PtZn₇Ag (Fmm2) by HSE06 → calculated band gap 0.00 eV
ordered SnS₀.₅Se₁.₅ (Pmn2₁) by B1WC → calculated band gap 1.36 eV
RbFeI3 (P63/mmc), spins 90° spiral by PBEsol → calculated band gap 0.00 eV
CrCu₄ (I4/m) by WC → calculated band gap 0.00 eV